{"compound": "Zn4Hg2S5Se", "space_group": "R3m", "system": "(0001)-plane biaxial strain: -1%", "method": "HSE06", "theoretical direct gap Eg,dir [eV]": 1.513, "elastic strain energy [meV atom⁻¹]": 1.661, "⟨σ∥⟩ (tension positive) [GPa]": -1.203}
{"compound": "Sn2CdPb2S5", "space_group": "R-3m", "method": "r2SCAN", "theoretical direct gap Eg,dir [eV]": 0.484}
{"compound": "barium aluminum tantalate", "space_group": "Fm-3m", "method": "GW (G0W0@r2SCAN)", "theoretical direct gap Eg,dir [eV]": 5.461}
{"compound": "gallium arsenide", "space_group": "P4_2/mnm", "experiment": "GaAs (zincblende, F-43m): band gap = 1.43 eV", "method": "LDA", "theoretical direct gap Eg,dir [eV]": 0.507}
{"compound": "GaHgBr4", "space_group": "P-1", "system": "pressure: 6 GPa", "method": "r2SCAN", "theoretical direct gap Eg,dir [eV]": 2.708}
{"compound": "Be3CdTe4", "space_group": "P-43m", "method": "HSE06", "theoretical direct gap Eg,dir [eV]": 2.687}
{"compound": "GaAl4P5", "space_group": "I-4", "system": "on the lattice of GaAl4As5", "method": "HSE06", "theoretical direct gap Eg,dir [eV]": 2.889}
{"compound": "AlGaIn3As5", "space_group": "Imm2", "system": "constrained to the In3GaAlP5 lattice", "method": "HSE06", "theoretical direct gap Eg,dir [eV]": 1.550}
{"compound": "P2S3", "space_group": "P21/c", "method": "r2SCAN+D3(BJ)-ATM+SOC", "theoretical direct gap Eg,dir [eV]": 2.489}
{"compound": "Na2AlH5", "space_group": "P4/mmm", "method": "HSE06", "theoretical direct gap Eg,dir [eV]": 3.250}
{"compound": "PdAl2F6", "space_group": "Fm-3m", "system": "on the lattice of PdTl2F6", "method": "HSE06", "theoretical direct gap Eg,dir [eV]": 1.850}
{"compound": "Al2PSb", "space_group": "R3m", "system": "+2.4% biaxial strain in the (0001) plane", "method": "HSE06", "theoretical direct gap Eg,dir [eV]": 0.943}